With HSE06 ΔSCF on r²SCAN+rVV10 geometries, we obtain for a C atom (bonded to H, O and 2 C; one of 4 alike) of intact adsorbed Ti(OiPr)4 on hydroxyl-covered monoclinic HfO2(-111) with OH densities of 2.3 nm⁻² (terminal) and 2.3 nm⁻² (bridging) (coverage = 0.57/nm2) (remark: its lab check passed, but had no case like this) a C 1s core-level binding energy (CLBE, from the surface's pre-adsorption vacuum level, aligned to one measured peak) of 291.25 eV. Calculations on one excess Pb atom in organosilicate low-k dielectric (SiCOH) with 1/4 of bridges as CH2 (net charge +2, Fermi energy at midgap, cell average over ground-state sites) with r²SCAN+rVV10 on r²SCAN geometries (remark: not checked against measurements; the glass is a bond-switching model) yield a solution energy with respect to elemental bulk Pb of 3.24 eV and a dissolution energy with respect to a free Pb atom of 0.14 eV. Calculations on the aqueous equilibrium [Sb(H2PO4)(OH)2(H2O)2] + H3PO4 ⇌ [Sb(H2PO4)2(OH)(H2O)] + 2 H2O (ligand, in any protonation state: phosphate) with r²SCAN-D4/SMD//B3LYP-D4 with no outer waters (remark: not checked against measurements, and ωB97M-V/SMD's mean absolute error on binding constants is 9.3 log units) yield a log_10 K (25 °C) of 4.0. With PBEsol, we obtain for the band of the Si-C stretch of CH3 bonded to Si (mixed with the wag of SiH2 bonded to C and Si; one mode per cell) at the reacting site after the step SiH3CH3(g) → SiH2CH3* + H* (at the two atoms of one dimer (bare Si and bare Si)) on clean 2×1-reconstructed Si0.25Ge0.75(001) surface (cell area 2.5 nm²) (remark: the product may have lower forms) a harmonic frequency of 693 cm-1. Calculations on H interstitial near the m-ZrO2(001)/a-SiO2 interface (distance to interface 1 = 1.5 Å, in a-SiO2, CN(O) = 1 at q = +1, CN(Si) = 1 at q = -1) with HSE06 (remark: one site in one model) yield a net spin polarization N↑ − N↓ in charge state -1 of 0.00 μB, a shortest bond length of the H atom, to Si, charge state -1 of 1.463 Å and an IAO atomic charge of H for the defect in charge state -1 of -0.20 e. Calculations on Co_2 on Si(100)-(2×1) fully terminated by Cl at one Cl per dimer atom (lowest-energy isomer located, incl. any surface reaction) with r²SCAN+rVV10 (remark: this method missed its lab check; an atom lies within the surface; the lowest form lies wholly beneath the top layer; it reacts with the surface, and a lower structure may well be missing; the reference is hcp Co, though this method puts fcc lower) yield an E_form per atom (vs. bulk metal) of 1.11 eV. With r²SCAN+rVV10, we obtain for BCl3 adsorbed on InP(100)-(2×2), ending in P dimers with one H each (coverage 0.72 per nm², intact) (remark: not checked against measurements) an adsorption energy (negative if bound) of -1.12 eV. With r²SCAN, we obtain for the V_O-V_Ge associate in alpha-quartz GeO2 (charge -2, atom: Ge with 5 O at 1.81 to 1.93 Å, 2.2 Å from the defect) a QTAIM atomic charge of Ge in the ground state of 2.56 e and a Δq_Bader(Ge) relative to the pristine bulk of 0.04 e. Calculations on the S_O-Ge_Si associate in quartz (SiO2) (#154) (charge state +1, total spin 1/2, approximate point group C1) with DD-PBE0 on HSE06 geometries yield an integrated spin density summed over all Ge sites of 0.00 electrons, an integrated spin density summed over all O sites of 0.13 electrons, an integrated spin density summed over all S sites of 0.87 electrons and an integrated spin density summed over all Si sites of 0.00 electrons. Calculations on CH3CH2I* dissociation to CH3CHI* and H* on the PhEt-covered Ru(0001) surface (1.3 PhEt/nm²) (1.59 nm² cell, PhEt: ethylbenzene) with harmonic transition-state theory on rev-vdW-DF2 (remark: this method missed its lab check on clean surfaces' barriers; any barrier to entering the layer is left out; further bonds break past the saddle) yield a log10 of the unblocked reaction probability per gas-surface encounter at 300 °C (no blocking by the layer) of -3.2. With RPBE//r²SCAN+rVV10, we obtain for the reaction Zr* + 4 F* + 4 SiBr4(g) → Zr vacancy + ZrBr4(g) + 4 SiFBr3(g) at a top Zr atom (originally bonded to 6 F) on amorphous-phase ZrF4 (1.39 nm² surface cell) (remark: r2SCAN+rVV10 missed its lab check on which materials etch; one site of one small amorphous model) a ΔE_overall per atom removed of 0.44 eV. Calculations on NH2 adsorbed on Si-terminated tetragonal MoSi2(112) precovered with 16.9 Si per nm² (1.24 nm² cell) with RPBE//rev-vdW-DF2 (remark: the same calculation in rev-vdW-DF2 missed its lab check on clean surfaces; the surface itself rearranges; the layer rearranges into a lower form than its reference) yield a formation energy w.r.t. NH3(g) + H2(g) of -0.54 eV and a change in adsorbate binding energy from the clean surface (positive = weakened, negative = strengthened) of 0.16 eV. Calculations on a Zn atom (bonded to 5 O at 2.00 to 2.17 Å) in amorphous oxide of In and Zn in the atomic ratio 1:1 (no defects, quench #6) with r²SCAN (remark: such values missed their lab check; a learned potential made the glass; the sign means little, as η is near 1) yield a ⁶⁷Zn quadrupole coupling constant (C_Q) of -16.6 MHz and an asymmetry parameter η of the electric field gradient tensor of 0.90. Calculations on Hf on La's site next to a vacancy of O in hexagonal La2O3 (P-3m1) (charge -2, spin 3/2, on the O site with 4 La at a mean 2.39 Å, about C3v symmetry, nucleus: O with 5 La at 2.42 to 2.80 Å, 5.28 Å from the atom with the most spin, mean of 3 alike) with r²SCAN on HSE06 geometries (remark: the ground state is unsure; in a test radical the isotropic part was over 25% off the all-electron value) yield an isotropic ¹⁷O HFCC of 1.14 MHz and a uniaxial hyperfine constant b of the oxygen-17 nucleus (A∥ = a + 2b) of 0.21 MHz. Calculations on the reaction Ga-N-H* + SiH2I2 → Ga-N-SiH2I* + HI (next cycle's ligand exchange; following N-H* + GaMe3 → N-GaMe2* + CH4 and then N-GaMe2* + NH3 → N-GaMe(NH2)* + CH4 and then N-GaMe(NH2)* + NH3 → N-Ga(NH2)2* + CH4; the grafted Ga is bonded to one N and one NH2 of the surface) on β-Si3N4(0001) functionalized with 6.0 NH2 and 6.0 NH per square nanometer (1.50 nm² supercell) with r²SCAN+rVV10 yield a highest occupied level of the slab relative to the vacuum level before the reaction of -4.48 eV, a position of the initial slab's lowest empty electronic state relative to E_vac of -0.73 eV, an energy of the slab's highest occupied state with respect to vacuum after reaction and desorption of any gaseous byproduct of -4.85 eV and a lowest unoccupied orbital energy of the slab on the vacuum scale after the step, once any gaseous product has left of -1.01 eV. With harmonic transition-state theory on RPBE//rev-vdW-DF2, we obtain for SiH3CH3* dissociation to SiH2CH3* + H* on the (111) face of Si-terminated NiSi2 carrying 5.2 CH3 per nm² (surface cell area 1.15 nm²) a log₁₀(k_−1/s⁻¹), reverse step, per site with θ = 1 for each reacting adsorbate, T = 300 °C of 2.2 and a log10 of the unblocked reaction probability per gas-surface encounter at 300 °C (no blocking by the layer) of -16.3. Calculations on C_O point defect close to the interface of amorphous Al2O3 on amorphous InGaZn4O7 (at a depth of 0.3 Å in amorphous Al2O3 from interface 1) with r²SCAN (remark: one site in one model; one charge is only metastable; includes a wider rearrangement of the stack; the same calculation in HSE06 missed its lab check) yield a (+2/+1) charge transition level above the VBM of amorphous InGaZn4O7 of 1.99 eV, a (+2/0) charge transition level above the VBM of amorphous InGaZn4O7 of 1.63 eV, a (0/-2) charge transition level above the VBM of amorphous InGaZn4O7 of 1.82 eV and a (-1/-2) charge transition level above the VBM of amorphous InGaZn4O7 of 1.73 eV. Calculations on a Ge atom (bonded to 4 Si at 2.39 to 2.54 Å; 2.3 Å from the defect's centre; 0.5 Å into the Si0.75Ge0.25 from the interface) at a Ge vacancy (charge -1; spin moment 1 μB; 2.1 Å into the Si0.75Ge0.25 from the interface) in a stack of SiO2/Si0.75Ge0.25(001) strained to Si with HSE06 (remark: one small model of the interface; the alloy is an ordered stand-in) yield a ground-state Ge partial charge from intrinsic atomic orbitals of -0.31 e. With r²SCAN on r²SCAN+rVV10 geometries, we obtain for a Co atom (bonded to 7 C, and to Ge of the surface) of intact adsorbed CoCp(CO)2 on bare Ge(100), with buckled dimers (p(2×2)) (coverage 0.78 per nm²) a Q_Bader of Co (ground state) of 0.54 e. Calculations on N_i diffusion in CoSi (#198) (NH3 and H2 partial pressures of 1 bar each, dilute-solution approximation, compound formation neglected) with RPBE + harmonic transition-state theory on rescaled r²SCAN geometries and vibrations (remark: not checked against measurements) yield a log₁₀ of the permeability Φ (atoms m⁻¹ s⁻¹) at 100 °C of -37.5, a log₁₀ of the permeability Φ (atoms m⁻¹ s⁻¹) at 400 °C of -10.4 and a log₁₀ of the permeability Φ (atoms m⁻¹ s⁻¹) at 800 °C of 2.4. Calculations on As diffusing along the Σ11 (113)[1-10] STGB of fcc Ir with PBEsol (remark: the same calculation in r2SCAN missed its lab check; may depend on the cell's width) yield an E_m(As_Ir–V_Ir) along [33-2] of 2.58 eV. With r²SCAN+rVV10, we obtain for the reaction O-H* + MgCp2 → O-Mg(C5H5)* + CpH (first ligand exchange) on hydroxylated bixbyite In2O3(111), with 3.4 bridging OH per nm² (1.78 nm² cell) a Bader partial charge of the reacting oxygen atom at the transition state of -1.31 e, a Bader partial charge of the reacting hydrogen atom at the transition state of 0.38 e and a Bader partial charge of the reacting magnesium atom at the transition state of 1.73 e. With r²SCAN+rVV10, we obtain for the reaction Si-H + CH3OH → Si-OCH3 + H2 of one molecule with one Si-H bond in hydrogenated amorphous silicon, with 10% H (modelled as H12Si108) (at one 1.5 Å bond picked for a low transition state, with the attacked Si bonded to H at 1.50, Si at 2.32, Si at 2.36 and Si at 2.37 Å, and the leaving H to 1 Si) (remark: a learned potential made the glass; some cells of the glass have a lower form) a change in zero-point energy from the isolated gas molecule and empty glass to the transition state of -0.09 eV and a ZPE-corrected minus uncorrected reaction energy (relative to the free gas and the empty glass, by-product released to the gas phase) of -0.17 eV. Calculations on an O atom (bonded to 4 In; 3.78 Å from the defect) at an O vacancy (charge 0; the missing O was bonded to 3 In; nearest metals In at 1.6 Å, In at 1.8 Å, In at 2.3 Å, Ga at 3.6 Å and In at 3.8 Å) in amorphous oxide of In and Ga in the atomic ratio 3:1 with LAK on r²SCAN geometries (remark: such values missed their lab check; a learned potential made the glass) yield a C_Q(¹⁷O) of 2.30 MHz.